{"compound": "m-HfO2", "system": "zirconium at the hafnium position adjacent to the hafnium vacancy", "method": "HSE06", "remark": "the host may rearrange around Zr_Hf–v_Hf(-1); the host may rearrange around v_Hf(-1)", "Eb for Zr_Hf (q = 0) + V_Hf (q = -1) → (Zr_Hf-V_Hf) (q = -1) (positive if bound) [eV]": 0.09}